DFT results

hydrogenated a-SiCN containing 39 atom % H (Si36N22C28H54 supercell), reaction Si-CH3 + H2 → Si-H + CH4 of one molecule with one Si-CH3 bond, at one 1.87 Å bond picked as typical, with the attacked Si bonded to 1 H and 3 C, and the leaving C to 3 H and 1 Si at angles of 105°, 113° and 114° to the bond, in the product by r2SCAN+rVV10 (remark: the glass is a bond-switching model) => Bader effective charge of the Si being attacked 2.70 e, Bader charge on the attacking H atom of the molecule -0.66 e
porous organosilicate glass (SiCOH) with a CH3:Si ratio of 2:3 (Si27C18O45H54 model), reaction Si-O + HF → Si-F + H-O of one molecule with one Si-O bond, in the final state after cleaving one typical 1.62 Å bond of a 141° Si–O–Si bridge, attacked Si center with 3 O and 1 C ligands, leaving O linked to 2 Si by r2SCAN+rVV10 (remark: the glass is a bond-switching model) => Bader effective charge of the Si being attacked 3.15 e, AIM charge on the departing oxygen atom -1.48 e, AIM charge on the fluorine atom from the reactant molecule -0.85 e, Bader charge of the transferred hydrogen 0.67 e